Computed values

We ran HSE06 on interstitial Au in rhombohedral Sb2Te3 [R-3m] and found that its distance from the Au atom to its nearest neighbour, Te (charge +1) is 2.90 Å and its distance from the Au atom to its nearest neighbour, Sb (charge -1) is 2.62 Å.